Computed values

Task: estimate the r2SCAN+rVV10 result for La$_{4}$CaTe$_{5}$ (space group No. 139).
Answer: electron occupation of the 5d subshell per lanthanum atom 2.2, electron occupation of the 4f subshell per lanthanum atom 0.2, La 4f-band center vs. E$_{F}$ (occupied states) -2.02 eV, electron occupation of the 5s subshell per tellurium atom 1.6, Te 5s-band center vs. E$_{F}$ (occupied states) -12.23 eV and electron occupation of the 5p subshell per tellurium atom 4.5